With HISS, we obtain for regular Al–O bond near the interface between amorphous InGaZnO₄ and amorphous Al₂O₃ on top of it (0.3 Å into the amorphous InGaZnO4 from interface 1, total charge 0, reaction: among the atoms of Al-O + HF, a step that breaks In-O, In-O, In-O, In-O, In-O, O-Al and O-H and forms In-F, In-O, In-O, In-O, In-O, O-Al and O-H) (remark: one path at one site in one model; a more direct path may be much lower; may include a change elsewhere in the stack; not checked against measurements) a forward activation energy of 1.97 eV and a barrier height for the reverse reaction of 1.80 eV.
With HSE, we obtain for near-interface trivalent silicon (two Si back bonds, one O back bond), SiO₂ on Si(001) (1.2 Å into the Si from interface 1, total charge 0, reaction: Si-H + H2O → Si-OH + H2) (remark: one path at one site in one model; not checked against measurements) a forward activation energy of 1.38 eV.
With HSE, we obtain for a regular Si-O bond near the interface of SiO2 on Si0.75Ge0.25(001) strained to Si (0.8 Å into the amorphous SiO2 from interface 1, total charge 0, reaction: Si-O + H2 → Si-H + H-O) (remark: one path at one site in one model; not checked against measurements) a forward activation energy of 3.00 eV, a barrier height for the reverse reaction of 0.71 eV and a reaction energy (negative = exothermic) of 2.28 eV.
With HSE, we obtain for a regular O atom near the interface of amorphous HfO2 on amorphous InGaZnO4 (3.1 Å into the amorphous HfO2 from interface 1, total charge +1, reaction: O-H → H on another O, sought towards the channel's middle) (remark: one path at one site in one model; not checked against measurements) a forward activation energy of 0.19 eV, a barrier height for the reverse reaction of 0.59 eV and a reaction energy (negative = exothermic) of -0.40 eV.
Calculations on an O vacancy near the interface of amorphous HfO2 on amorphous Al2O3 (0.1 Å into the amorphous Al2O3 from interface 1, total charge +2, reaction: H in the O vacancy + H on a nearby anion → the vacancy + H2) with r²SCAN (remark: one path at one site in one model; more than one step, with one saddle converged; not checked against measurements) yield a forward activation energy of 0.71 eV and a barrier height for the reverse reaction of 1.10 eV.
With r²SCAN, we obtain for an O_3≡Si• defect near the interface of SiO₂ on the polar faces of 4H-SiC (4.6 Å into the amorphous SiO2 from interface 1, the Si face, (0001), of 4H-SiC against SiO2, total charge 0, reaction: Si-H + HCl → Si-Cl + H2) (remark: one path at one site in one model; not checked against measurements) a forward activation energy of 1.53 eV.
Calculations on a trivalent silicon defect (neighbors: 2 Ge + 1 O) near the interface of Si-lattice-matched strained Si₀.₇₅Ge₀.₂₅(001) with a HfO₂-on-SiO₂ dielectric (0.4 Å into the Si0.75Ge0.25 from interface 4, the lower (001) face of Si0.75Ge0.25 against SiO2, total charge 0, reaction: Si• + H2O → Si-OH + H) with HISS (remark: one path at one site in one model; the molecule starts bonded to another atom; the released atom ends up bonded, not free; more than one step, with one saddle converged; not checked against measurements) yield a forward activation energy of 1.96 eV.
With RPBE, we obtain for a Ge dangling bond (backed by two Ge and one Si) near the interface of SiO2 on relaxed Si0.25Ge0.75(001) (0.5 Å into the Si0.25Ge0.75 from interface 2, total charge 0, reaction: Ge• + H2 → Ge-H + H) (remark: one path at one site in one model; the released atom ends up bonded, not free; more than one step, with one saddle converged; the same calculation in HSE06 missed its lab check) a forward activation energy of 1.70 eV.
With HSE, we obtain for an O vacancy near the interface of amorphous Al2O3 on amorphous In3GaZn2O8 (0.4 Å into the amorphous Al2O3 from interface 1, total charge +1, reaction: H in the O vacancy → the vacancy + H on a nearby anion) (remark: one path at one site in one model; not checked against measurements) a forward activation energy of 2.08 eV, a barrier height for the reverse reaction of 1.10 eV and a reaction energy (negative = exothermic) of 0.98 eV.
Calculations on regular Si–O bond near the interface between amorphous SiO₂ and amorphous HfO₂ on top of it (1.3 Å into the amorphous SiO2 from interface 1, total charge 0, reaction: Si-O + a free H atom → Si• + H-O) with HSE (remark: one path at one site in one model; the bonds that change differ from those named; the path may cross electronic states; an end point may not be fully relaxed; more than one step, with one saddle converged; not checked against measurements) yield a forward activation energy of 1.87 eV.
With HSE, we obtain for V_O defect in the interface region of GeO₂ on Ge(001) (0.6 Å into the amorphous GeO2 from interface 1, total charge 0, reaction: Ge-Ge + H2O → Ge-OH + H-Ge) (remark: one path at one site in one model; an end point may not be fully relaxed; may include a change elsewhere in the stack; not checked against measurements) a forward activation energy of 0.43 eV, a barrier height for the reverse reaction of 0.98 eV and a reaction energy (negative = exothermic) of -0.54 eV.
With HISS, we obtain for a Si dangling bond (backed by two Si and one O) near the interface of Al2O3 on Si(001) (0.6 Å into the Si from interface 2, the lower (001) face of Si against Al2O3, total charge 0, reaction: Si• + H2O → Si-OH + H) (remark: one path at one site in one model; the molecule starts bonded to another atom; a route with other bond changes is lower; the released atom ends up bonded, not free; an end point may not be fully relaxed; not checked against measurements) a forward activation energy of 1.82 eV.
Calculations on regular Hf–O bond near the interface between amorphous InGa₃Zn₂O₈ and amorphous HfO₂ on top of it (3.0 Å into the amorphous HfO2 from interface 1, total charge 0, reaction: Hf-O + H2 → Hf-H + H-O) with RPBE (remark: one path at one site in one model; the reactants have a lower arrangement; not checked against measurements) yield a forward activation energy of 0.43 eV.
Calculations on trivalent Si center back-bonded to two N atoms and one O atom near the Si(001)/Si₄O₅N₂ interface (4.1 Å into the amorphous Si4O5N2 from interface 1, total charge 0, reaction: Si-H → bare Si + H on a nearby anion) with HSE (remark: one path at one site in one model; an end point may not be fully relaxed; more than one step, with one saddle converged; the path dips below its start; not checked against measurements) yield a forward activation energy of 1.76 eV.
With r2SCAN+rVV10, we obtain for Si dangling bond with two Si and one O back bonds near the interface of Si(001) with a HfO₂/SiO₂ stack (0.6 Å into the Si from interface 1, the upper (001) face of Si against SiO2, total charge 0, reaction: Si-F + H2O → Si-OH + HF) (remark: one path at one site in one model; not checked against measurements) a forward activation energy of 1.20 eV, a barrier height for the reverse reaction of 2.72 eV and a reaction energy (negative = exothermic) of -1.52 eV.
Calculations on V_O near the a-Al₂O₃/a-InGaZn₄O₇ interface (2.1 Å into the amorphous Al2O3 from interface 2, total charge +1, reaction: H in the O vacancy → the vacancy + H on a nearby anion) with r²SCAN (remark: one path at one site in one model; the reactants have a lower arrangement; not checked against measurements) yield a forward activation energy of 1.20 eV and a reaction energy (negative = exothermic) of 0.14 eV.
Calculations on regular Zn–O bond near the interface between amorphous InGa₃Zn₂O₈ and amorphous Al₂O₃ on top of it (1.6 Å into the amorphous InGa3Zn2O8 from interface 1, total charge 0, reaction: Zn-O + H2O → Zn-OH + H-O) with r²SCAN (remark: one path at one site in one model; the bonds that change differ from those named; not checked against measurements) yield a forward activation energy of 0.80 eV, a barrier height for the reverse reaction of 0.50 eV and a reaction energy (negative = exothermic) of 0.30 eV.
With HISS, we obtain for a threefold-coordinated N with a dangling bond (bonded to three Ga) near SiO₂/Al₀.₂₅Ga₀.₇₅N interfaces on polar Al₀.₂₅Ga₀.₇₅N faces (0.9 Å into the Al0.25Ga0.75N from interface 2, the N face, (000-1), of Al0.25Ga0.75N against SiO2, total charge +1, reaction: N-H + H on an anion → bare N + H2) (remark: one path at one site in one model; a lower spin state wasn't relaxed; not checked against measurements) a forward activation energy of 6.52 eV.
With r2SCAN+rVV10, we obtain for an N DB with three Ga back bonds near the SiO₂/(1-100) GaN interface (0.8 Å into the GaN from interface 1, total charge 0, reaction: N• + H2 → N-H + H) (remark: one path at one site in one model; not checked against measurements) a forward activation energy of 0.06 eV.
Calculations on an N dangling bond (backed by two Si) near the interface of Si2N2O on Si(001) (0.9 Å into the amorphous Si2N2O from interface 1, total charge 0, reaction: N-H → bare N + H in a nearby bond) with r²SCAN (remark: one path at one site in one model; the bonds that change differ from those named; not checked against measurements) yield a forward activation energy of 2.44 eV, a barrier height for the reverse reaction of 1.90 eV and a reaction energy (negative = exothermic) of 0.55 eV.
Calculations on a threefold-coordinated Ga with a dangling bond, bonded to two As and one O, near the interface of Al₂O₃ on the cation-terminated In₀.₅Ga₀.₅As(001) surface (0.5 Å into the In0.5Ga0.5As from interface 2, the lower cation-terminated (001) face of In0.5Ga0.5As against Al2O3, total charge 0, reaction: Ga-H + H′2 → Ga-H′ + HH′) with RPBE (remark: one path at one site in one model; the reactants have a lower arrangement; not checked against measurements) yield a forward activation energy of 0.36 eV and a reaction energy (negative = exothermic) of -0.26 eV.
Calculations on V_O near the a-SiO₂/a-InGaZnO₄ interface (0.1 Å into the amorphous SiO2 from interface 2, total charge 0, reaction: the O vacancy + H2 → 2 H on its cations) with HSE (remark: one path at one site in one model; not checked against measurements) yield a forward activation energy of 1.36 eV, a barrier height for the reverse reaction of 2.23 eV and a reaction energy (negative = exothermic) of -0.87 eV.
Calculations on an N dangling bond (backed by two Si and one Ga) near the interface of Si3N4 on the polar faces of Al0.25Ga0.75N (1.1 Å into the amorphous Si3N4 from interface 1, the metal face, (0001), of Al0.25Ga0.75N against Si3N4, total charge 0, reaction: N• + H2 → N-H + H) with LC-ωPBE (remark: one path at one site in one model; the released atom ends up bonded, not free; not checked against measurements) yield a forward activation energy of 0.16 eV, a barrier height for the reverse reaction of 2.07 eV and a reaction energy (negative = exothermic) of -1.91 eV.
Calculations on oxygen vacancy near the interface of (0001)-oriented Al₀.₂₅Ga₀.₇₅N with Al₂O₃ (0.8 Å into the amorphous Al2O3 from interface 1, the Ga face, (0001), of Al0.25Ga0.75N against Al2O3, total charge +1, reaction: H in the O vacancy → the vacancy + H on a nearby anion) with r²SCAN (remark: one path at one site in one model; not checked against measurements) yield a forward activation energy of 1.98 eV, a barrier height for the reverse reaction of 0.60 eV and a reaction energy (negative = exothermic) of 1.38 eV.